Computed values

crystal  functional  remark  hopping diffusion barrier in the easiest direction [eV]
lone cobalt adatom on a pseudomorphic Ir monolayer film on Cu(111)  r2SCAN+rVV10  not checked against measurements; probably depends on the cell's size; the added element's arrangement is assumed  0.268